Computed values

When tetragonal NbAu₄ (I4/m, No. 87) is calculated with DFT-PBEsol, the bulk modulus is 190 GPa. When triclinic Ga₇N₃Sb₂As₂ (P1, No. 1) is calculated with PET-OMAD-S (machine-learned potential), the bulk modulus is 89 GPa.